| Compound | Symmetry | Case | Functional | Remark | Result |
|---|---|---|---|---|---|
| SiO2 on (11-20) 4H-SiC | - | Si atom (bonded to 3 C at 1.86 to 1.99 Å; 1.8 Å from the defect's centre; 2.4 Å into the 4H-SiC from the interface) at a C vacancy (charge 0; 3.8 Å into the 4H-SiC from the interface) in a stack | HSE06 ΔSCF | atoms' shifts narrowly missed their lab check; one small model of the interface; the frozen core made Si's shifts 12% too large in test molecules | core-level Si 2p binding-energy shift (relative to the same atom without the defect) -0.43 eV |
| surface reaction CHCHC(O)CHC* + O* ⟶ CCHC(O)CHC* + OH* on the Ru(0001) slab | - | - | harmonic transition-state theory on optB88-vdW//rev-vdW-DF2 | the same calculation in rev-vdW-DF2 missed its lab check on barriers | log10 of the forward rate constant in s⁻¹ (200 °C, per site at unit coverages) -1.9; log10 of the forward rate constant in s⁻¹ (300 °C, per site at unit coverages) 0.8; log10 of the forward rate constant in s⁻¹ (400 °C, per site at unit coverages) 2.7; log10 of the backward rate constant in s⁻¹ (300 °C, per site at unit coverages) 4.3 |
| gaseous SiH3Cl⁻ | - | doublet, anion of: chlorosilane | ωB97X-D3(BJ) | the ion is at best metastable | zero-point energy 0.617 eV; lowest harmonic wavenumber 199 cm-1; highest harmonic wavenumber 2139 cm-1 |
| Ni2Si | Pnma | Al on Ni's site, the 4c Ni site whose nearest neighbor is Si at 2.32 Å | r²SCAN | - | relaxation volume (192-site supercell) 4.6 Å³; distance from the defect atom to the nearest Ni atom 2.40 Å; displacement of the Al defect atom from the center of its site 0.20 Å; Bader charge of the Al defect atom 2.22 e |
| gas-phase dissociative electron attachment e⁻ + Se(OMe)2 → Se(OMe)⁻ + OCH3 | - | - | ωB97M-V//ωB97X-D3(BJ) | not checked against measurements | thermochemical threshold energy at 0 K 0.55 eV |
| free-standing (101) slab of polar orthorhombic (Pca21) ZrO2 with 4 cation layers | - | polar axis c, 1×2 cell, with 1 × (O²⁻ added on the positive face and O²⁻ taken off on the negative face) per 74 Å² cell | r2SCAN+rVV10 | the same calculation in HSE06 missed its lab check; it may have no barrier to the lower form; only metastable; the k-mesh can miss a band edge | ionisation energy (from the bulk band edge, polarization's positive face) 6.85 eV; ionisation energy (from the bulk band edge, polarization's negative face) 6.88 eV |
| intermetallic Pd2Al3 | P-3m1, No. 164 | antisite palladium on the aluminum sublattice, the 1a Al site | RPBE + defect scattering theory | not checked against measurements | residual resistivity in the dilute limit (averaged over directions) 11.6 μΩ cm per at.% |
| elemental silicon (Si) | - | nitrogen–vacancy pair, net spin 1 μB at charge 0 and 0 μB at charge -1 | HSE06 + one-dimensional multiphonon theory | the spin is unsure; such values missed their lab check badly, and real capture can be far faster | direct multiphonon capture cross-section at 300 K (electron capture at charge 0) 1.9e-14 cm²; direct multiphonon capture cross-section at 150 K (electron capture at charge 0) 1.2e-14 cm²; direct multiphonon capture cross-section at 450 K (electron capture at charge 0) 2.5e-14 cm²; direct multiphonon capture coefficient at 300 K (electron capture at charge 0) 3.9e-07 cm³/s; activation energy of the capture cross-section near 300 K (electron capture at charge 0) 0.02 eV |
| amorphous InGaZnO_x (In/Ga/Zn molar ratio 5/1/6) | - | O atom (bonded to 3 In and 1 Zn; 2.60 Å from the defect) at interstitial H (charge -1; as H on metal; nearest metals In at 1.9 Å, In at 1.9 Å, In at 2.8 Å, Zn at 3.0 Å and Zn at 3.2 Å) | HSE06 on r2SCAN geometries | such values missed their lab check; a learned potential made the glass; usually not the lowest form at this charge | quadrupole coupling C_Q of ¹⁷O -1.59 MHz |
| H2O adsorbed on bare GaN(10-10) | - | coverage 1.01 per nm², reacted: split into OH (on Ga) and H (on N), 1 O-H bond opened | rev-vdW-DF2//r2SCAN+rVV10 | not checked against measurements | reactive adsorption energy from the gas (negative if exothermic) -2.25 eV |
| cluster of 3 Sn atoms on Ta(110) | - | lowest form found, unreacted with the surface | GGA-PBEsol | the same calculation in r2SCAN+rVV10 missed its lab check | binding energy per atom against isolated adatoms (positive if bound) 0.28 eV; energy to detach one atom as an isolated adatom 0.45 eV |
| intermetallic LaMg2Cu9 | P6_3/mmc, No. 194 | r2SCAN structure | r2SCAN with spin–orbit coupling | - | ballistic conductance per area (across the (0001) plane) 0.524 ×10¹⁵ S/m²; ballistic conductance per area (across the (10-10) plane) 0.359 ×10¹⁵ S/m²; ballistic conductance per area (across the (11-20) plane) 0.365 ×10¹⁵ S/m²; ballistic conductance per area (across the (10-11) plane) 0.382 ×10¹⁵ S/m² |
| electron-attachment-induced cleavage of vapor-phase AlFI into neutral AlI and the atomic fluorine anion | - | - | CCSD(T)//ωB97X-D3(BJ) | not checked against measurements | thermochemical threshold energy at 0 K 1.37 eV |
| wurtzite AlN | P63mc | interstitial Mo, neutral, 1e20 defects/cm³, 300 K, relaxation-time approximation | r2SCAN + T-matrix and Boltzmann transport | this method missed its lab check | phonon frequency (below which 50% of the heat is carried) 3.0 THz; phonon mean free path (below which 50% of the heat is carried) 430 nm |
| beta-ZrF4 (-111) | - | reaction Zr* + F* + Sn(acac)2(g) → Zr(acac)* + SnF(acac)(g) at a top Zr atom (originally bonded to 6 F), 1.80 nm² cell | r2SCAN+rVV10 | not checked against measurements | reaction energy of the ligand's uptake -0.63 eV |
| clean Ag(111) | - | ordered monolayer of the thiol C6H6S (R-SH → RS* + ½ H2, R = phenyl), 3.47 molecules per nm², 1 per cell | rev-vdW-DF2 | this kind of calculation missed its lab check; without the metal adatoms that real thiolates bind | monolayer thickness (from the uncoated surface's top atom to the molecules', not counting H) 5.1 Å |
| gas-phase reaction Zr(NHtBu)(OMe)3 → Zr(OMe)3 + NHtBu | - | - | ωB97M(2)//PBE0-D3(BJ) | not checked against measurements | bond dissociation enthalpy at 298 K 388.5 kJ/mol |
| the reaction Ti(CH3)F3* → TiF3* + CH3* on Al-terminated Al3Ti(110) | - | - | RPBE//rev-vdW-DF2 | - | activation barrier from the adsorbed reactant 0.83 eV |
| Si2CN4 | Aea2 | B on N's site, on the 8b site with 1 C neighbours at a mean 1.21 Å | r²SCAN | - | distance from the B atom to its nearest neighbour, C (charge +2) 1.57 Å; displacement of the B atom from the lattice site (charge +2) 1.26 Å; distance from the B atom to its nearest neighbour, C (charge +1) 1.46 Å; displacement of the B atom from the lattice site (charge +1) 0.98 Å; distance from the B atom to its nearest neighbour, C (charge 0) 1.39 Å; displacement of the B atom from the lattice site (charge 0) 0.10 Å |
| Ru_3 on clean IrO2(110) | - | lowest form found, unreacted with the surface | r2SCAN+rVV10 | this method missed its lab check; the thin slab distorts | energy per atom relative to the bulk metal 1.59 eV; binding energy per atom against free atoms (positive if bound) 5.08 eV |
| a-Al2O3 surface, F surface density 7.2 nm⁻² | - | ligand transfer F* + AlCl(CH3)2 → Cl* + AlF(CH3)2, which hands Cl to a top Al atom (originally bonded to 2 O and 2 F), 1.11 nm² cell | HSE06-D3(BJ)//r2SCAN+rVV10 | r2SCAN+rVV10 missed its lab check on barriers; a higher saddle may lie on the way; one patch of a glass that a learned potential made; the surface is metastable, as it has a lower form | activation barrier (from the adsorbed state) 0.85 eV; transition-state energy (relative to the separated reactants) -1.18 eV; reverse barrier (from the adsorbed products) 0.09 eV; overall barrier (largest rise from any state to a later one, desorption included) 2.01 eV |
| TiBr2 adsorbed on N/Ti-terminated TiN(100) | - | - | optB88-vdW//rev-vdW-DF2 | the same calculation in rev-vdW-DF2 missed its lab check | formation energy (against Ti(s), HBr(g) and H2(g)) -4.08 eV |
| the gas-phase reaction Si(CH3)3(NHSi(CH3)3) + cyclo[OSiH2OSiH2OSiH2OSiH2] → Si(CH3)3(NHSiH2OSiH2OSiH2OSiH2OSi(CH3)3) | - | second reactant: a molecular model of a siloxane ring of four Si; surface modeled: silica | transition-state theory with Eckart tunneling on ωB97M-V//ωB97X-D3(BJ) | not checked against measurements | log10 of the reaction probability per collision (100 °C, high-pressure limit) -24.5; log10 of the reaction probability per collision (200 °C, high-pressure limit) -21.1; log10 of the reaction probability per collision (300 °C, high-pressure limit) -18.9; log10 of the reaction probability per collision (400 °C, high-pressure limit) -17.2 |
| gaseous VCl3(NMe2) | - | name: trichloro(dimethylamido)vanadium | PBE0-D3(BJ)//ωB97X-D3(BJ) | not checked against measurements | vertical ionization energy 8.58 eV; vertical electron affinity 2.30 eV; adiabatic electron affinity 2.83 eV; anion vertical detachment energy 3.23 eV |
| α-quartz silicon(IV) oxide | P3_221, No. 154 | defect pair of hydrogen in an interstitial position and fluorine in an interstitial position, charge 0, C1 symmetry, local vibrational mode: the 3rd highest of 3, mostly of atoms other than the defect's H and F, in a phonon gap | r²SCAN | - | share of the mode's kinetic energy (on an O 0.97 Å from the defect's H) 0.38; share of the mode's kinetic energy (on a nearby Si) 0.30; share of the mode's kinetic energy (on a Si 1.60 Å from the defect's F) 0.11; share of the mode's kinetic energy (on the defect's F) 0.07 |
| β-trisilicon tetranitride | P6_3/m, No. 176 | rhenium-for-silicon substitution | HSE | a charge may not be stable; a further charge may be stable; the carriers may be the host's own | lowest stable charge -5 e |
| gaseous SiF4(NMe3) | - | name: tetrafluoro(trimethylamine)silicon | PBE0-D3(BJ)//ωB97X-D3(BJ) | not checked against measurements | vertical ionization energy 10.98 eV; adiabatic ionization energy (the cation is in loosely held pieces) 7.90 eV |
| gaseous B(CO)⁻ | - | triplet, anion of: carbonylboron | ωB97X-D3(BJ) | - | Hirshfeld charge on the B atom -0.56 e; Hirshfeld charge on the carbonyl ligand -0.44 e; Hirshfeld spin population on the B atom 0.86; Hirshfeld spin population on the carbonyl ligand 1.14 |
| isolated neutral H–Sb atom pair | - | lowest electronic state found, head-on collision, by centre-of-mass energy | scalar-relativistic r2SCAN | not checked against measurements | distance of closest approach (at 1000 eV) 0.204 Å; distance of closest approach (at 3000 eV) 0.109 Å |
| clean InP(001)-2×4 with mixed dimers | - | neutral Be atom on In's site, 2.77 nm² cell | r2SCAN+rVV10 | - | mean length of the Be atom's bonds to the host (in the top atomic layer) 2.42 Å; mean length of the Be atom's bonds to the host (in the second atomic layer (a fourfold site next to two cations)) 2.40 Å; mean length of the Be atom's bonds to the host (in the second atomic layer (a threefold site next to one cation)) 2.29 Å; mean length of the Be atom's bonds to the host (in the fourth atomic layer) 2.22 Å; mean length of the Be atom's bonds to the host (in the sixth atomic layer) 2.24 Å |
| dissociation step *H2 → 2 *H on the (0001) facet of Ti5Si3 terminated by both Si and Ti | - | - | rev-vdW-DF2 | not checked against measurements; the program warned about an electronic state | reaction energy (each species adsorbed separately) -2.30 eV |
| Ru(0001) (bare) versus SiOCH, represented by methylated amorphous SiO2 with 2.8 Si–CH3 and 1.4 OH per nm² | - | initial uptake of bis(ethylcyclopentadienyl)ruthenium after the inhibitor 2,2,6,6-tetramethyl-3,5-heptanedione (enol) (100 Pa; a full layer wherever it stays), precursor at 10 Pa | transition-state theory on optB88-vdW//r2SCAN+rVV10 (no better than guessing on published processes) | r2SCAN+rVV10 missed its lab check on sticking probabilities; first steps on ideal surfaces, not a film's selectivity; one patch of a glass that a learned potential made; the slab may have a lower form; this approach missed its lab check on selectivity; uptake on Ru(0001) is rough; uptake on SiOCH may be too high | log10 of the uptake rate on Ru(0001) over that on SiOCH (250 °C) 1.3; log10 of the uptake rate on Ru(0001) over that on SiOCH (350 °C) 0.2 |